Calculated properties

| compound | space group | case | method | remark | result |
|---|---|---|---|---|---|
| ZrSiC2 | P3m1 | neutral C vacancy (site 3 of 6), 36-atom cell, from the pure elements | RPBE | doubtful: it includes the strain energy of another functional's geometry | energy of formation 1.71 eV |
| (0001) TaGe2 surface | P6222 | 11.2 Å film | DFT (PBEsol) | - | geometric slab thickness excluding atomic radii 9.380 angstrom |
| Cu3SSe2 | Cmcm | Cl substituting for Se, 1 in 12 | r2SCAN meta-GGA | doubtful: it includes the strain energy of another functional's geometry | ΔE_sub 0.13 eV |
| 1T-PtSSe | - | ultrathin sheet, 2 layers | WC | - | calculated E_gap 0.36 eV |
| (001) C11b NbSi2 surface | - | 8.2 Å film | DFT (PBEsol) | - | N(E) within ~0.2 eV of EF 0.373 states/eV per atom |
| (11-20) CdCaAsCl surface | P-6m2 | 7.0 Å film | DFT (PBE) | - | E_surf 0.20 J/m^2 |
| AgPb3 | Fm-3m | - | SevenNet-l3i5 (machine-learned potential) | - | mean atomic volume 28.4 A^3/atom |
| MgAu2Al | P63/mmc | Zn(Al), 1 in 8 | r2SCAN meta-GGA | - | N(E) within ~0.4 eV of EF 0.212 states/eV per atom |